With DFT-r2SCAN, we obtain for YNiAuSi2 [No. 119] a wavelength (dip in reflectance) of 510 nm and a reflectance (dip in reflectance) of 40 %.

Calculations on Mg3Rh2PtIn3 [No. 189] with DFT-r2SCAN yield a wavelength (dip in reflectance) of 480 nm and a reflectance (dip in reflectance) of 42 %.

With DFT-r2SCAN, we obtain for Y3CS2 [No. 12] a wavelength (dip in reflectance) of 740 nm and a reflectance (dip in reflectance) of 8 %.

With DFT-r2SCAN, we obtain for Ti3Mn [No. 123] a wavelength (dip in reflectance) of 740 nm and a reflectance (dip in reflectance) of 48 %.

Calculations on AgBi2F11 [No. 72] with DFT-r2SCAN yield a wavelength (dip in reflectance) of 700 nm and a reflectance (dip in reflectance) of 13 %.

Calculations on SrLa3Se4 [No. 65] with r2SCAN+rVV10 yield a wavelength (dip in reflectance) of 440 nm and a reflectance (dip in reflectance) of 7 %.

With DFT-r2SCAN, we obtain for MnCoRhAl [No. 216] a wavelength (dip in reflectance) of 410 nm and a reflectance (dip in reflectance) of 47 %.

With DFT-r2SCAN, we obtain for SrMgAg4 [No. 216] a wavelength (dip in reflectance) of 440 nm and a reflectance (dip in reflectance) of 47 %.

With DFT-r2SCAN, we obtain for Ba2InGa3Ge4 [No. 115] a wavelength (dip in reflectance) of 580 nm and a reflectance (dip in reflectance) of 54 %.

Calculations on ErSb [Pm-3m] with r2SCAN+rVV10 yield a wavelength (dip in reflectance) of 640 nm and a reflectance (dip in reflectance) of 25 %.

With DFT-r2SCAN, we obtain for LaMg2Ge2 [No. 139] a wavelength (dip in reflectance) of 420 nm and a reflectance (dip in reflectance) of 47 %.

Calculations on Ta4WMo3 [No. 47] with DFT-r2SCAN yield a wavelength (dip in reflectance) of 490 nm and a reflectance (dip in reflectance) of 47 %.